Calculated properties

CdHgSSe (R3m, #160), -2% equibiaxial strain in (0001) by revPBE -> volume 27.8 Å^3/atom
WMo2Si6 (C222, #21), under uniaxial strain of +0.8% in the [010] direction by TPSS -> strain energy 1.031 meV per atom, uniaxial stress (tension positive) 3.137 GPa
TaTiC (P3m1, #156) by DFT-PBEsol -> computed E_g 0.00 eV
Zn4SSeTe2 (P3m1) by DFT (LDA) -> computed E_g 0.48 eV
SiS2, sheet by PBE+SOC -> EA 3.80 eV
HfTiO4 (I-4m2), +0.8% biaxial strain in the (001) plane by MACE-MPA-0 (machine-learned potential) -> volume 13.1 Å^3/atom
Sn2Pb2SSe3 (Pm, #6) by DFT (LDA) -> CBM effective mass 0.18 m_0
Hf3Zr2C2N3 (Cm, #8), (100) biaxial strain, ε_∥ = +3%, ε_⊥ = 0 by LAK -> mean density of states in a window of roughly ±0.2 eV centred on E_F 0.238 states/eV per atom